First-principles data

HSE12s gives a substitutional gold impurity at the zinc site in ZnAg3Y4 (space group P4/mmm, tetragonal) (1 of 4 replaced) an electronic DOS in a window of about ±0.4 eV centered on the Fermi energy of 0.600 states/eV per atom.
HSE06 gives Ni4Pt4Fe (space group I4/mmm, tetragonal) a theoretical band gap of 0.00 eV.
r2SCAN predicts that the (101) surface of Zn5Sc4Ca (space group P4/mmm, tetragonal) (thickness t = 6.6 Å) has an electronic DOS in a window of about ±0.2 eV centered on the Fermi energy of 0.945 states/eV per atom.
LAK gives a neutral Ge-on-Sn antisite (site 5 of 5) in Sn5Ge9 (space group Cm) (42-atom cell) an electronic DOS in a window of about ±0.4 eV centered on the Fermi energy of 0.042 states/eV per atom.
r2SCAN predicts that LuMgNO (space group P4/mmm, tetragonal) has a volume of 11.9 Å3/atom.
PBEsol predicts that Sc2AlN3 (space group P21/m) has a speed of sound (shear waves, polycrystal) of 6.018 km s⁻¹ and a Debye temperature derived from elastic moduli of 912.6 K.
r2SCAN+D3(BJ) gives a sheet of tolbachite (CuCl2) (space group C2/m) (1 layer) a largest atomic spin magnetic moment of 0.552 μ_B.
r2SCAN predicts that the (110) surface of InCuPd4 (space group C2/m, monoclinic) (thickness t = 10.4 Å) has a work function Φ of 4.67 eV.
SOGGA11 gives a neutral sulfur-on-platinum antisite in PtSTe (space group C2/m, monoclinic) (supercell of 36 atoms) an electronic DOS in a window of about ±0.4 eV centered on the Fermi energy of 0.316 states/eV per atom.
PBEsol predicts that a neutral carbon interstitial defect in Cr3As (space group Pm-3n, cubic) (32-atom supercell, referenced to the pure elements) has a ΔEf of 3.92 eV.
TASK predicts that Pb2Sn2SeS2Te (space group Amm2) has a conduction-band effective mass of 0.25 m0.
r2SCAN gives a neutral O vacancy (site 2 of 2) in CaTi4O8 (space group R-3m) (26-atom cell) a mean radial shift ⟨Δr⟩ of the defect's first neighbours (negative if inward) of 0.033 Å and a maximum host-atom displacement of 0.235 Å.
revTPSS predicts that a substitutional platinum impurity at the gold site (site 4 of 4) in Sn3In3Au4 (space group P3m1, trigonal) (with 25% platinum) has an electronic DOS in a window of about ±0.4 eV centered on the Fermi energy of 0.349 states/eV per atom.
PBEsol predicts that a substitutional gallium impurity at the titanium site in Ti3Se4 (space group P6_3/m, hexagonal) (with 5.56% gallium) has an electronic DOS in a window of about ±0.4 eV centered on the Fermi energy of 0.605 states/eV per atom.
HSEsol gives the (110) surface of GdNbO4 (space group C2/c) (4.8 Å film) an electron affinity χ of 1.68 eV.
r2SCAN+D3(BJ) predicts that a substitutional aluminum impurity at the copper site in orthorhombic copper metagermanate (1 of 8 replaced) (remark: not the ground state) has an a-axis lattice constant of 8.352 Å, a unit-cell edge length b of 2.944 Å, a c-axis lattice parameter of 4.758 Å, an average bond length at the dopant site (4 nearest neighbors) of 1.834 Å and a volume change per atom of -0.356 %.